* Si, C–Ge defect pair (C_i–Ge_Si), charge -1, spin 1/2, about Cs symmetry, nucleus: Si with 1 C at 1.76 Å and 2 Si at 2.28 Å, with the most spin: PBEsol on HSE06 geometries (remark: the isotropic part lacks core polarization) Si-29 contact hyperfine constant -81.9 MHz, ²⁹Si anisotropic hyperfine parameter b (with A∥ = a + 2b) -30.2 MHz